Simulation summary

ReB2 [R-3m]; r²SCAN; lowest optical phonon at the zone centre (negative if imaginary) 88.41 cm⁻¹
MgZn₂Be₃As₃H₃ [R3]; LDA; density of states within about 0.4 eV of the Fermi level 0.144 states/eV per atom
Ag₃PdAl₃ [I4mm]; PBEsol; volume 15.6 Å³ per atom
AlB2-type calcium disilicide [P6/mmm], 5 GPa; HISS; lowest optical phonon at the zone centre (negative if imaginary) -90.91 cm⁻¹
Sb₄AsPS₄ [Cm]; HSE06+D3(BJ); formation energy -0.27 eV per atom
SrAg₂PbCl₆ [R-3]; MN12-SX; calculated band gap 4.59 eV
TaMoN₂ [Pmm2]; HSE06; density of states within about 0.2 eV of the Fermi level 0.302 states/eV per atom; mean Fermi velocity 5.480 10⁵ m/s; shear modulus (Hill average) 209.2 GPa; Young's modulus (Hill average) 529.9 GPa; Poisson's ratio (Hill average) 0.266; longitudinal speed of sound in a polycrystal 7.301 km/s
scheelite-type lutetium orthovanadate, (110) plane strained biaxially by -1.2%; r²SCAN; energy relative to the unstrained cell 2.469 meV/atom; mean in-plane stress, positive in tension -2.887 GPa